Calculated properties

PBEsol (partly with r2SCAN force constants) + T-matrix predicts that the point defect Hf_C in C (carbon) (space group Fd-3m) (charge-neutral) (remark: not checked against measurements; from a small supercell, whose images affect the defect strongly) has a resonant phonon-scattering frequency of 3.8 THz. HSE06 (partly with r2SCAN force constants) + T-matrix gives the point defect I_C in 4H-carborundum (space group P63mc) (4H polytype, +3 charge state at the carbon h site) (remark: not checked against measurements; the defect's scattering is probably a little low; a weak resonance can come from the cell's size; from a small supercell, whose images affect the defect strongly) a resonant phonon-scattering frequency of 4.0 THz. r2SCAN + T-matrix predicts that the point defect Au_Ga in ZnInGaO4 (IGZO) (space group R3m) (ordered structure, neutral charge state) (remark: not checked against measurements; the real, disordered material conducts heat much less well) has a resonant phonon-scattering frequency of 1.7 THz. r2SCAN + T-matrix gives the point defect P_N in wurtzite indium mononitride (charge-neutral) (remark: not checked against measurements) a resonant phonon-scattering frequency of 2.2 THz.